Computed values

beta-trisilicon tetranitride, (O_N + V_N) complex, charge +1, spin 1/2, on the N site with 3 Si at a mean 1.73 Å and the N site with 3 Si at a mean 1.74 Å, about Cs symmetry, nucleus: N with 3 Si at 1.72 to 1.74 Å, 3.52 Å from the atom with the most spin, mean of 2 alike by DD-PBE0 on HSE06 geometries (remark: this charge is never the stable one) -> ¹⁴N isotropic hyperfine coupling constant 9.86 MHz, dipolar hyperfine coupling T of ¹⁴N (A∥ = A_iso + 2T) 2.04 MHz, ¹⁴N nuclear quadrupole coupling constant -2.33 MHz, local spin population from Voronoi analysis 0.039 electrons